DFT results

According to r2SCAN+rVV10, CuMnSeI (P3m1) has a largest site-resolved magnetic moment of 4.17 μB, a μ_0M of 0.00 T and an energy of the lowest non-ferromagnetic order relative to the ferromagnetic state of -104 meV per magnetic atom. According to r2SCAN meta-GGA, BaMn(CO3)2 (R-3c) has a largest site-resolved magnetic moment of 4.23 μB, a μ_0M of 0.00 T and an energy of the lowest non-ferromagnetic order relative to the ferromagnetic state of -12 meV per magnetic atom. According to r2SCAN+rVV10, InTaS₃I (P2₁) (remark: the magnetic order is undecided) has a largest site-resolved magnetic moment of 0.31 μB, a μ_0M of 0.05 T and a magnitude of the spin polarization at the Fermi level of 55 %. According to r2SCAN+rVV10, VF₂ (P3̄m1) has a largest site-resolved magnetic moment of 2.25 μB, a μ_0M of 0.00 T and an energy of the lowest non-ferromagnetic order relative to the ferromagnetic state of -16.2 meV per magnetic atom. According to r2SCAN+U, bonshtedtite (Na₃Fe(CO₃)(PO₄)) has a largest site-resolved magnetic moment of 3.46 μB, a μ_0M of 0.00 T and an energy of the lowest non-ferromagnetic order relative to the ferromagnetic state of -3 meV per magnetic atom. At the r2SCAN+U level, Rb2CrO3 (C2/m) shows a largest site-resolved magnetic moment of 1.41 μB, a μ_0M of 0.00 T and an energy of the lowest non-ferromagnetic order relative to the ferromagnetic state of -31 meV per magnetic atom. At the r2SCAN+U level, Rb₂KMnF₆ (I4/mmm) shows a largest site-resolved magnetic moment of 3.30 μB, a μ_0M of 0.27 T and an energy of the lowest non-ferromagnetic order relative to the ferromagnetic state of 0.0 meV per magnetic atom. According to r2SCAN+U, MnAuF₆ (I4/mmm) has a largest site-resolved magnetic moment of 3.15 μB, a μ_0M of 0.00 T and an energy of the lowest non-ferromagnetic order relative to the ferromagnetic state of -19 meV per magnetic atom.